Simulation summary

amorphous Ga2O3, O atom (bonded to 2 Ga; 3.00 Å from the defect) at interstitial H (charge +1; as a hydroxyl; nearest metals Ga at 2.4 Å, Ga at 2.5 Å, Ga at 2.7 Å, Ga at 3.0 Å and Ga at 3.5 Å)
functional: r2SCAN
remark: such values missed their lab check; a learned potential made the glass; includes a lasting rearrangement of the glass
quadrupole coupling C_Q of ¹⁷O: -5.87 MHz
field-gradient asymmetry η: 0.31

B1 MgO, substitutional fluorine on the oxygen site complexed with a magnesium vacancy, charge +1, spin 1, about Cs symmetry, nucleus: Mg with 6 O at 2.00 to 2.24 Å, 4.8 Å from the atom with the most spin
functional: DD-PBE0 on HSE06 geometries
remark: HSE06, which gave the structure, may spread the hole too far
quadrupole coupling eQVzz/h of ²⁵Mg: 6.01 MHz
net spin on the atom (in its Voronoi cell): 0.008 electrons

Si2N2O (Cmc21), Al on Si's site next to F on O's site, charge 0, C1 symmetry
functional: HSE06 at r²SCAN's lattice
mean distance from Al to 3 N neighbours (for the defect's Al): 1.790 Å
bond length F-Si (at the defect): 1.694 Å

AlN with dual cation substitution by Ca (16.7%) and Si (16.7%) in the layered-hexagonal (h-BN-type) phase, layers held planar, clamped to the wurtzite phase's (0001) plane at +3% biaxial strain, one quasi-random Al32Ca8Si8N48 cell
functional: HSE06 on r²SCAN+rVV10 geometries
remark: not checked against measurements
highest filled level relative to the wurtzite film's (aligned at the anions): 0.40 eV
lowest empty level relative to the wurtzite film's (aligned at the anions): 0.59 eV